Simulation summary

Q: What does GGA-PBEsol give for KLaAs [Imm2] (at 4 GPa)?
A: The density of states within about 0.2 eV of the Fermi level is 0.597 states/eV per atom.